Calculated properties

r2SCAN run on KSrBi in Pnma finished: shear modulus = 10 GPa, Young's modulus of elasticity = 26 GPa